[r²SCAN+rVV10] α-cristobalite SiO2(101) surface with a single-silanol density of 4.9 nm⁻², reaction O-Zr(C5H5)(NMe2)2* + O3 → O-Zr(NMe2)2(C5H5O3)* (oxidant's insertion; following O-H* + ZrCp(NMe2)3 → O-Zr(C5H5)(NMe2)2* + HNMe2; the grafted Zr is bonded to one O of the surface), 1.63 nm² slab cell (remark: not checked against measurements; an electron probably moves on adsorption; one determinant describes ozone poorly; the surface has already gained unpaired spins): energy barrier measured from the adsorbed state = 0.71 eV
[HSE06-D3(BJ)//r²SCAN+rVV10] chlorine-terminated Si(110) surface, reaction H(g) + Cl* → HCl(g) (abstraction by a radical) at a surface Si atom, 1.25 nm² slab cell (remark: r2SCAN+rVV10 missed its lab check on barriers; includes the strain of a crowded layer): energy barrier measured from the adsorbed state = 0.31 eV, transition state energy with respect to the isolated reactants = 0.30 eV, E_a,rev (from adsorbed products) = 1.40 eV, maximum uphill energy along the full pathway through desorption, from any state to any later one = 0.31 eV